TASK gives interstitial O near the interface of amorphous HfO2 on amorphous InGaZn4O7 (0.1 Å into the amorphous HfO2 from interface 2, bonded to 1 O at charge +2, bonded to 2 Hf + 1 In at charge -2) (remark: one site in one model; one charge is only metastable; the glass itself may hold the carrier; the defect moves or rebonds away from this site; not converged with the cell's size; its depth differs with its charge; the same calculation in HSE06 missed its lab check) a (-1/-2) charge transition level above the a-InGaZn4O7 VBM of -0.03 eV.